DFT-PBE predicts that CsLiPb2Cl6 (P4/mmm) (at 6 GPa) has a hole conductivity effective mass (directional harmonic mean) of 0.449 m_0. DFT-PBE gives ScCrO₃ (#161) a cell volume per atom of 11 A^3/atom. MACE-MPA-0 (machine-learned potential) predicts that Pb₂TiSnO₆ (#123) (remark: without LO-TO splitting) has a highest phonon wavenumber at q = 0 (without LO–TO splitting) of 704 cm-1. revPBE+D3(BJ) predicts that Mg₅ZnO₆ (#12) (+1.5% biaxial strain in the (010) plane, other dimensions held) has a calculated minimum direct energy gap of 3.333 eV. DFT-PBE predicts that beta-Si₃N₄ (#176) (+2% uniaxial strain along [1-100]) has a strain energy per atom of 4.124 meV/atom and a uniaxial normal stress (compression negative) of 6.410 GPa. LDA (VWN) gives FeNi (#166) (remark: doubtful: it includes the strain energy of another functional's geometry) an energy relative to the CsCl-type phase of -114.7 meV/atom. DFT-PBE predicts that Au10SnBi (C2) (-0.8% uniaxial strain along [100]) has a cell length a of 10.10 angstrom, a b lattice parameter of 5.227 angstrom, a c-axis lattice parameter of 9.261 angstrom, a crystal density of 16.40 g cm⁻³, an average nearest-neighbor distance ⟨dNN⟩ of 2.904 angstrom and a shortest Sn nearest-neighbour distance of 2.932 angstrom. DFT-PBEsol gives an ultrathin sheet of ordered SnS₁.₅Se₀.₅ a calculated minimum direct energy gap of 1.127 eV.